Calculated properties

* gas-phase reaction Rh(Me-amd)(cod) → Rh(Me-amd) + cod, Me-amd: N,N'-dimethylacetamidinato, cod: 1,5-cyclooctadiene: ωB97M(2)//PBE0-D3(BJ) (remark: not checked against measurements; a ground state's spin is unsure) bond dissociation enthalpy at 298 K 399.5 kJ/mol
* gas-phase reaction AsMe2(SMe) → AsMe2 + SMe: ωB97M-V//PBE0-D3(BJ) (remark: not checked against measurements) bond dissociation enthalpy at 298 K 250.8 kJ/mol, Gibbs energy of reaction at 298 K and 1 bar 204 kJ/mol, Gibbs energy of reaction at 500 K and 1 bar 172 kJ/mol, Gibbs energy of reaction at 700 K and 1 bar 140 kJ/mol
* gas-phase reaction Cr(CO)5(OH2) → Cr(CO)4(OH2) + CO: r2SCAN-D4//PBE0-D3(BJ) (remark: this method missed its lab check; a structure keeps a stray imaginary mode) bond dissociation enthalpy at 298 K 152.4 kJ/mol
* gas-phase reaction Ti(OiPr)4 → Ti(OiPr)3 + OiPr: ωB97M-V//PBE0-D3(BJ) (remark: not checked against measurements) bond dissociation enthalpy at 298 K 392.1 kJ/mol, Gibbs energy of reaction at 298 K and 1 bar 322 kJ/mol, Gibbs energy of reaction at 500 K and 1 bar 273 kJ/mol, Gibbs energy of reaction at 700 K and 1 bar 223 kJ/mol
* gas-phase reaction Si(CH2Ph)Cl3 → SiCl3 + CH2Ph: CCSD(T)//PBE0-D3(BJ) bond dissociation enthalpy at 298 K 339.8 kJ/mol
* the gas-phase reaction ZrCpCl3 → ZrCl3 + Cp: CCSD(T)//PBE0-D3(BJ) (remark: not checked against measurements) bond dissociation enthalpy at 298 K 421.1 kJ/mol
* gas-phase reaction TeH(nPr) → TeH + nPr: ωB97M-V//PBE0-D3(BJ) (remark: spin-orbit coupling is treated only roughly) bond dissociation enthalpy at 298 K 210.0 kJ/mol, Gibbs energy of reaction at 298 K and 1 bar 163 kJ/mol, Gibbs energy of reaction at 500 K and 1 bar 131 kJ/mol, Gibbs energy of reaction at 700 K and 1 bar 99 kJ/mol
* gas-phase reaction Zn(nacnac)2 → Zn(nacnac) + nacnac, nacnac: N,N'-dimethyl-2,4-pentanediiminato: PBE0-D3(BJ) (remark: not checked against measurements) bond dissociation enthalpy at 298 K 393.0 kJ/mol, reaction entropy at 298 K and 1 bar 221 J/(mol K)
* gas-phase reaction GaEt3(NH2Me) → GaEt3 + MeNH2: CCSD(T)//PBE0-D3(BJ) bond dissociation enthalpy at 298 K 84.4 kJ/mol
* the gas-phase reaction InCl2(NHtBu) → InCl2 + NHtBu: PBE0-D3(BJ) (remark: not checked against measurements) bond dissociation enthalpy at 298 K 251.3 kJ/mol, reaction entropy at 298 K and 1 bar 183 J/(mol K)
* gas-phase reaction TaCl4(Me-amd) → TaCl4 + Me-amd, Me-amd: N,N'-dimethylacetamidinato: CCSD(T)//PBE0-D3(BJ) (remark: not checked against measurements; the program warned about an electronic state) bond dissociation enthalpy at 298 K 411.7 kJ/mol
* gas-phase reaction SeCl(NHMe) → SeCl + NHMe: ωB97M(2)//PBE0-D3(BJ) (remark: not checked against measurements) bond dissociation enthalpy at 298 K 253.9 kJ/mol
* gas-phase reaction NHI2 → NI2 + H: ωB97M-V//PBE0-D3(BJ) (remark: not checked against measurements) bond dissociation enthalpy at 298 K 364.7 kJ/mol, Gibbs energy of reaction at 298 K and 1 bar 332 kJ/mol, Gibbs energy of reaction at 500 K and 1 bar 308 kJ/mol, Gibbs energy of reaction at 700 K and 1 bar 284 kJ/mol
* gas-phase reaction MoOF4 → MoF4 + O: ωB97M(2)//PBE0-D3(BJ) (remark: not checked against measurements) bond dissociation enthalpy at 298 K 595.4 kJ/mol
* the gas-phase reaction Hf(NCO)(NMe2)3 → Hf(NMe2)3 + NCO: r2SCAN-D4//PBE0-D3(BJ) (remark: not checked against measurements) bond dissociation enthalpy at 298 K 534.4 kJ/mol
* gas-phase reaction TiCpCl3 → TiCl3 + Cp: ωB97M-V//PBE0-D3(BJ) (remark: not checked against measurements; unsure, as CCSD(T) disagrees) bond dissociation enthalpy at 298 K 289.5 kJ/mol, Gibbs energy of reaction at 298 K and 1 bar 224 kJ/mol, Gibbs energy of reaction at 500 K and 1 bar 180 kJ/mol, Gibbs energy of reaction at 700 K and 1 bar 138 kJ/mol
* gas-phase reaction GaCpMe2 → GaCpMe + Me: CCSD(T)//PBE0-D3(BJ) (remark: not checked against measurements) bond dissociation enthalpy at 298 K 309.1 kJ/mol
* gas-phase reaction IrCp(C2Me2)(CO) → IrCp(CO) + butyne, C2Me2: 2-butyne, butyne: 2-butyne: CCSD(T)//PBE0-D3(BJ) (remark: not checked against measurements; a ground state's spin is unsure) bond dissociation enthalpy at 298 K 245.9 kJ/mol
* the gas-phase reaction SnMe3(dmae) → SnMe3 + dmae, dmae: 2-dimethylaminoethoxo: PBE0-D3(BJ) (remark: not checked against measurements) bond dissociation enthalpy at 298 K 324.1 kJ/mol, reaction entropy at 298 K and 1 bar 200 J/(mol K)
* gas-phase reaction GaMe2(NEtMe) → GaMe(NEtMe) + Me: ωB97M(2)//PBE0-D3(BJ) (remark: not checked against measurements) bond dissociation enthalpy at 298 K 326.1 kJ/mol
* gas-phase reaction Sn(GeH3)Cl3 → SnCl3 + GeH3: PBE0-D3(BJ) bond dissociation enthalpy at 298 K 252.0 kJ/mol, reaction entropy at 298 K and 1 bar 164 J/(mol K)
* gas-phase reaction TaF4(OSiMe3) → TaF4 + OSiMe3: ωB97M(2)//PBE0-D3(BJ) (remark: not checked against measurements) bond dissociation enthalpy at 298 K 530.6 kJ/mol
* the gas-phase reaction CuCp(py) → CuCp + pyridine, py: pyridine: r2SCAN-D4//PBE0-D3(BJ) (remark: this method missed its lab check) bond dissociation enthalpy at 298 K 191.5 kJ/mol
* gas-phase reaction SiEt(OMe)3 → Si(OMe)3 + Et: ωB97M-V//PBE0-D3(BJ) bond dissociation enthalpy at 298 K 396.8 kJ/mol, Gibbs energy of reaction at 298 K and 1 bar 340 kJ/mol, Gibbs energy of reaction at 500 K and 1 bar 300 kJ/mol, Gibbs energy of reaction at 700 K and 1 bar 261 kJ/mol